DFT results

Within ωB97M-V//ωB97X-D3(BJ), the gas-phase dissociation GaH3(NMe3)⁻ (in loosely held pieces) → GaH2(NMe3)⁻ + H (remark: not checked against measurements; the ion is at best metastable; a dipole-bound anion wouldn't show in this basis) is found to have a fragmentation energy at 0 K of 2.37 eV.
Within ωB97M-V//ωB97X-D3(BJ), the gas-phase dissociation SiHFCl⁻ → SiHCl⁻ + F (remark: not checked against measurements) is found to have a fragmentation energy at 0 K of 6.09 eV.
the gas-phase dissociation SiH2(iBu)⁻ → SiH2 + iBu⁻ was studied in ωB97M-V//ωB97X-D3(BJ) (remark: not checked against measurements), where its fragmentation energy at 0 K equals 3.78 eV.
Within ωB97M-V//ωB97X-D3(BJ), anion dissociation (OCH$_{2}$CF$_{3}$⁻ → CF$_{3}$CHO⁻ + H, gas phase) (parent molecule: 2,2,2-trifluoroethoxyl radical) (remark: not checked against measurements) is found to have a fragmentation energy at 0 K of 3.02 eV.
the gas-phase reaction Si$_{2}$H$_{5}$Cl⁻ → Si$_{2}$H$_{5}$ + Cl⁻ (parent molecule: chlorodisilane) was studied in ωB97M-V//ωB97X-D3(BJ) (remark: not checked against measurements), where its fragmentation energy at 0 K equals 1.13 eV.
the unimolecular dissociation pathway Nb(NH$_{2}$)$_{5}$⁻ → NH$_{2}$⁻ + Nb(NH$_{2}$)$_{4}$ in vacuum was studied in ωB97M-V//ωB97X-D3(BJ) (remark: not checked against measurements), where its fragmentation energy at 0 K equals 2.76 eV.
the gas-phase dissociation IrMeF2⁻ → IrF2⁻ + CH3 was studied in ωB97M-V//ωB97X-D3(BJ) (remark: not checked against measurements), where its fragmentation energy at 0 K equals 2.09 eV.
the gas-phase dissociation Mg(SiH3)Cl⁺ → MgCl + SiH3⁺ was studied in ωB97M-V//ωB97X-D3(BJ) (remark: not checked against measurements), where its fragmentation energy at 0 K equals 1.52 eV.
the splitting of Ni(C$_{2}$H$_{4}$)(CO)⁺ in vacuum into neutral Ni(CO) and the C$_{2}$H$_{4}$ cation was studied in ωB97M-V//ωB97X-D3(BJ) (remark: not checked against measurements; unsure, as CCSD(T) disagrees; the double hybrid and the other functionals disagree), where its fragmentation energy at 0 K equals 5.07 eV.
the gas-phase dissociation MoCp(OH)2⁺ → MoCp(OH)⁺ + OH was studied in ωB97M-V//ωB97X-D3(BJ) (remark: not checked against measurements; a ground state's spin is unsure), where its fragmentation energy at 0 K equals 3.72 eV.
Within ωB97M-V//ωB97X-D3(BJ), HfF$_{2}$⁺ formation from gaseous HfOF$_{2}$⁺ by neutral loss of O (remark: not checked against measurements) is found to have a fragmentation energy at 0 K of 4.32 eV.
Within ωB97M-V//ωB97X-D3(BJ), the RhH$_{2}$ + H⁺ dissociation channel of the isolated, rearranged RhH$_{3}$⁺ ion (remark: not checked against measurements) is found to have a fragmentation energy at 0 K of 7.87 eV.